First-principles data

Within HSE06 on r2SCAN geometries, α-Ga₂O₃:Mo (R-3c) with Mo_Ga on 3.12% of Ga sites, 1.3×10²¹ cm⁻³ (periodic array of neutral dopants, at the undoped r2SCAN lattice, no spin-orbit coupling) (remark: not checked against measurements) is found to have a percentage contribution of molybdenum to the conduction band minimum (CBM) of 0.5 % and a conduction band edge spin splitting (minority minus majority) of 0.022 eV.
Within DFT (r2SCAN), ZnO (P63mc) with Mo on 6.25% of the Zn sites (2.6×10²¹ cm⁻³) (periodic array of neutral dopants, at the undoped r2SCAN lattice, site symmetry m, no spin-orbit coupling) (remark: not checked against measurements; another form is close in energy, and other methods may prefer it) is found to have a percentage contribution of molybdenum to the conduction band minimum (CBM) of 13 % and a conduction band edge spin splitting (minority minus majority) of 0.166 eV.